First-principles data

Al$_2$CrS$_4$ (space group No. 2); r2SCAN; aluminum phonon band centre: 280 cm⁻¹; chromium phonon band centre: 157 cm⁻¹; sulfur phonon band centre: 263 cm⁻¹
Cu2CrSe4 (space group I-42m); r2SCAN+rVV10; copper phonon band centre: 160 cm⁻¹; chromium phonon band centre: 313 cm⁻¹; selenium phonon band centre: 157 cm⁻¹
Ba2Fe2O5 (space group Imma); r2SCAN+U; barium phonon band centre: 113 cm⁻¹; iron phonon band centre: 245 cm⁻¹; oxygen phonon band centre: 357 cm⁻¹
InAlSeS$_2$ (space group No. 36); r2SCAN+rVV10; indium phonon band centre: 115 cm⁻¹; aluminum phonon band centre: 320 cm⁻¹; selenium phonon band centre: 146 cm⁻¹; sulfur phonon band centre: 245 cm⁻¹